formula  symmetry  case  theory  remark  result
Hf2CuIn  I4/mmm  (100) surface, 6.6 Å film  r2SCAN  -  work function 4.16 eV
vanadium(IV) oxyfluoride  Cc, No. 9  -  HSE06  doubtful  calculated widest gap near the Fermi level 3.362 eV
Al2 Ga2 N3 P1(112̄0) slab  R3m, No. 160  slab thickness = 8.2 Å  PBEsol  -  surface energy 1.02 J/m2
Sr3Au4Al2  C2/m  Pt substituting for Au (3-fold site), 1 in 12  r2SCAN+D3(BJ)+SOC  -  density of states within about 0.4 eV of the Fermi level 0.498 states/eV per atom
As3 Ga4 N1  Amm2, No. 38  neutral N vacancy defect, cell size N_atoms = 32  HSE06  -  density of states within about 0.4 eV of the Fermi level 0.094 states/eV per atom
Zr3RuFe2  P4/mmm  (101) surface, 6.0 Å film  PBEsol  -  surface energy 2.66 J/m2
F8 Ni2 Pt1(110) slab  C2/m, No. 12  slab thickness = 10.8 Å  HISS  not the ground state  electron affinity 3.70 eV
Cu1 Rh4(101̄1) slab  R3̄m, No. 166  slab thickness = 4.6 Å  HSE06  doubtful: it includes the strain energy of another functional's geometry  surface energy 2.35 J/m2
Heusler HfNi₂Al(110) slab  Fm3̄m, No. 225  slab thickness = 4.3 Å  HSE12s+SOC  -  work function 3.94 eV
Sc5AsTe5  C2/m  -  HSE06  -  density of states within about 0.4 eV of the Fermi level 0.330 states/eV per atom
Ge3 S2 Se2 Sn3 Te2  Cm, No. 8  -  PET-OMat-S (machine-learned potential)  -  bulk modulus 29 GPa
Mo2 S8 W1 Zr1  P6̄m2, No. 187  neutral S vacancy defect (site 4 of 4), 36-atom supercell, elemental reference states  PET-OMAD-S (machine-learned potential)  doubtful: it includes the strain energy of another functional's geometry  defect formation energy 2.38 eV
Bi1 K4 Rb2 Sb1  P6̄m2, No. 187  Sr atom occupying a Rb lattice site (next to 3 Bi and 6 K), 12.5% Sr doping  BEEF-vdW  doubtful: the moment doesn't fit the electron count, so bands are partly filled on this k-mesh  net spin moment of the cell 0.750 μB; largest spin moment on one atom 0.039 μB
titanium disilicide  P3₂12, No. 153  Bi atom occupying a Si lattice site, 1-in-18 replacement  LDA  -  density of states within about 0.4 eV of the Fermi level 0.406 states/eV per atom
Mg3 Se4 Sn1(100) slab  I4̄2m, No. 121  slab thickness = 15.4 Å  PBEsol  -  surface energy 0.80 J/m2
Rh5 Ru4  I4/mmm, No. 139  Pd atom occupying a Rh lattice site (next to 8 Rh and 4 Ru), 1-in-15 replacement  optB88-vdW  -  density of states within about 0.4 eV of the Fermi level 1.018 states/eV per atom
In4 S1 Se7 Zn2  Pm, No. 6  -  MACE-MPA-0+D3(BJ) (machine-learned potential)  -  highest zone-centre vibration of the computed cell 265.1 cm⁻¹; energy of mixing from ZnIn2S4 and ZnIn2Se4 in the R3m structure 2.412 meV/atom
Ga2AlB2P5  Cm  -  PBEsol  -  lowest optical phonon at the zone centre (negative if imaginary) 90.10 cm⁻¹
Ir10 Nb1 Zr1  C2/m, No. 12  -  MACE-MPA-0 (machine-learned potential)  -  transverse speed of sound in a polycrystal 3.017 km/s; elastic Debye temperature 404.3 K
Hg3S2Se  P3m1  (11-20) surface, 8.4 Å film  rMS-RPBEl  doubtful: it includes the strain energy of another functional's geometry  surface energy 0.01 J/m2
Bi2 Ge1 Se5 Sn1  Cm, No. 8  -  SCAN+rVV10  doubtful: the gap is so narrow that the bands may be inverted  mean electron mass 0.14 m_e
In5 Ti1 Zr4  P4/mmm, No. 123  -  PBEsol  -  energy of formation -0.35 eV/atom
RaCa2Sb2  P-3m1  S substituting for Sb, 1 in 12  HSE06  doubtful: it includes the strain energy of another functional's geometry  substitution energy -0.57 eV
Ni6 Sb1  P4/mmm, No. 123  -  PBEsol+SOC  -  density of states within about 0.4 eV of the Fermi level 1.368 states/eV per atom; largest spin moment on one atom 0.573 μB; largest orbital moment on one atom, in size 0.040 μB